Calculated properties

compound  case  method  remark  basal-plane static dielectric constant at fixed strain  κ_33 (static, fixed strain)
wurtzite GaN with 8.33% Li and 8.33% P on the cation sublattice  stress-free, one quasi-random Ga40Li4P4N48 cell  PBEsol  not checked against measurements  11.60  13.49
w-GaN:In with In at 16.7% of cation sites  (0001) film at +1% biaxial strain, one quasi-random Ga40In8N48 cell  PBEsol  not checked against measurements  11.13  12.15
wurtzite Al0.75Sc0.25N co-doped with Mg on 2.08% of cation sites and O on 2.08% of anion sites  stress-free, one quasi-random Al35Sc12MgN47O cell  r2SCAN  -  9.08  12.01
w-AlN:La with La at 16.7% of cation sites  (0001) film at +3% biaxial strain, one quasi-random Al40La8N48 cell  r2SCAN  not checked against measurements  12.04  13.68
wurtzite GaN with Sc on 20.8% of the cation sites  stress-free, one quasi-random Ga38Sc10N48 cell  r2SCAN  not checked against measurements  10.34  12.10
w-GaN:Lu with Lu at 33.3% of cation sites  (0001) film at +1% biaxial strain, one quasi-random Ga32Lu16N48 cell  r2SCAN+rVV10  not checked against measurements  10.68  13.66
w-AlN:Sc with Sc at 33.3% of cation sites  (0001) film at -2% biaxial strain, one quasi-random Al32Sc16N48 cell  r2SCAN  not checked against measurements  9.26  11.63
w-AlN:Sb with Sb at 33.3% of cation sites  stress-free, one quasi-random Al32Sb16N48 cell  LDA  the gap is narrow, which makes responses unsure; linear only in small fields  33.31  32.61
wurtzite-type ZnO  (0001) film at +1% biaxial strain  r2SCAN  not checked against measurements  9.00  9.89
wurtzite-type Al0.75Sc0.25N containing Zr at 6.25% of cation sites and charge-balancing cation vacancies at 2.08% of cation sites  (0001) film at -3% biaxial strain, one quasi-random Al32Sc12Zr3N48 cell  r2SCAN+rVV10  not checked against measurements  9.45  13.16
wurtzite AlN with 12.5% Ca and 12.5% Zr on the cation sublattice  stress-free, one quasi-random Al36Ca6Zr6N48 cell  HSE06  -  9.50  12.22
wurtzite AlN co-doped with Ti on 4.17% of cation sites and C on 4.17% of anion sites  stress-free, one quasi-random Al46Ti2C2N46 cell  PBEsol  -  8.64  10.77